Calculated properties

Q: What does rMS-RPBEl give for a neutral In vacancy (12-fold site) in CaPdIn5 (P4/mmm) (28-atom cell)?
A: The electronic density of states near the Fermi level (within about 0.4 eV) is 0.376 states/eV per atom.

Task: estimate the DFT (PBEsol) result for a $\mathrm{Ga_{Al}}$ center (next to 6 Al, 4 Ni and 4 Ru) in RuRhNiAl$_{3}$ (P4mm) (1 out of 12).
Answer: electronic density of states near the Fermi level (within about 0.4 eV) 0.330 states/eV per atom